{"compound": "single Co atom adsorbed on the Rh(111) surface at a biaxial tensile strain of 1.5%", "method": "r2SCAN+rVV10", "remark": "this method missed its lab check on metal adatoms; the slab's magnetism may be an artefact", "adsorption energy from the free atom (negative if bound) [eV]": -3.847}